Formula  Method  Result
InP (100) with a SrHCl (001) overlayer  r2SCAN+rVV10  work of separation 0.579 J/m²; shortest distance across 2.89 Å; interface dipole -0.279 eV
W<sub>0.5</sub>Mo<sub>0.5</sub>Te<sub>2</sub>/HfSeS heterobilayer  r2SCAN+rVV10 with HSE06 band edges  electron barrier from the lower sheet into the upper 1.02 eV